{"compound": "Tl2CeGeSe4", "space_group": "P2/m", "method": "r2SCAN+rVV10", "electrons per atom (filled shells, Ge 4s)": 1.9, "band centre from the valence band top (filled shells, Ge 4s) [eV]": -6.44, "electrons per atom (filled shells, Ge 4p)": 1.8, "electrons per atom (filled shells, Se 4p)": 4.4, "band centre from the valence band top (filled shells, Se 4p) [eV]": -2.26}